[r²SCAN on HSE06 geometries] w-aluminium nitride, yttrium-beryllium pair (Y_Al–Be_Al), 0 charge state, S = 1/2, symmetry close to C1: total spin-up minus spin-down population of the Al atoms = 0.01 electrons, total spin-up minus spin-down population of the Be atoms = -0.01 electrons, total spin-up minus spin-down population of the N atoms = 0.94 electrons, total spin-up minus spin-down population of the Y atoms = 0.05 electrons
[HSE06] theta-aluminum(III) oxide, oxygen divacancy (V_O–V_O), charge state +1, total spin 1/2, O sites with CN = 3 (avg. O–Al 1.83 Å) and CN = 3 (avg. 1.79 Å), point group ≈ C1 (remark: this charge is never the stable one): total spin-up minus spin-down population of the Al atoms = 0.72 electrons, total spin-up minus spin-down population of the O atoms = 0.28 electrons